crystal & case & method & result \\
\hline
solid Ti(C14H18Si2)(NEt2)2 (C14H18Si2 has SMILES C[Si]1(C)c2ccc[c-]2[Si](C)(C)c2ccc[c-]21) & molecular crystal, space group P21/c, 4 formula units per primitive cell, hypothetical packing copied from the Zr analogue & rev-vdW-DF2 & average Ti–N bond length 2.001 angstrom; average Ti–C bond length 2.518 angstrom; shortest intermolecular H···H distance 2.09 angstrom; intermolecular d$_{min}$(C···H) 2.70 angstrom; intermolecular d$_{min}$(Si···H) 3.19 angstrom \\
solid Ti(C13H28N3)(C5H5)2 (C13H28N3 has SMILES CC(C)N=C([N-]C(C)C)N(C(C)C)C(C)C) & molecular crystal in the P21/c structure, primitive cell of 4 formula units & rev-vdW-DF2 & average Ti–N bond length 2.179 angstrom; average Ti–C bond length 2.397 angstrom; intermolecular d$_{min}$(C···H) 2.65 angstrom; shortest intermolecular H···H distance 2.14 angstrom; shortest intermolecular C···C distance 3.56 angstrom \\